First-principles data

formula & space group & functional & 300 K effective density of valence-band states N$_{V}$ [cm^-3] & splitting between the top valence band and the next same-spin band [eV] & splitting between the highest spin-up and highest spin-down valence states [eV] \\
\hline
RbCu(CO3)2 & R-3 & r2SCAN & 7.1e+20 & 0.10 & 0.01 \\